Calculated properties

Calculations on the elementary step cyclo[CH(SiH)CHCHCHCH]* ⟶ cyclo[CH(Si)CHCHCHCH]* + H* on the Ni-terminated (100) facet of δ-Ni2Si in the cell setting b < a < c with r2SCAN+rVV10//rev-vdW-DF2 (remark: the same calculation in rev-vdW-DF2 missed its lab check) yield an E_a from the adsorbed reactant of 0.07 eV.